Simulation summary

| Crystal | Case | Functional | Remark | G(reactant complex) − G(separated reactants) at 25 °C [kJ mol⁻¹] | Relative Gibbs energy of TS1 (Mo-F formation, 25 °C, separated reactants taken as zero) [kJ mol⁻¹] | ΔG(INT) relative to isolated reactants (bond unbroken, new metal-bound group other than H₂O, T = 25 °C) [kJ mol⁻¹] | Gibbs energy of the second transition state relative to the separated reactants (Mo-F forms, Mo-O breaks and H transfer, 25 °C) [kJ/mol] | Gibbs free energy change from the separated reactants to the product complex at 25 °C [kJ mol⁻¹] |
|---|---|---|---|---|---|---|---|---|
| Mo-O bond breaking by HF2⁻(aq) in MoO3 modeled as a MoO2(OH)-OMoO2OH cluster | no additional explicit H2O molecules, 1 mol/L etchant, path in which the incoming group first binds to the metal | ωB97M-V/C-PCM//B3LYP-D4 | this method missed its lab check; includes the metal's uptake of water; the metal may hold too few waters; with so few waters the separated reactants lie too high, so the etchant seems too reactive; forms with a further bridge, which can be much lower, were left out | -27.7 | -24.9 | -39.7 | -44.8 | -55.6 |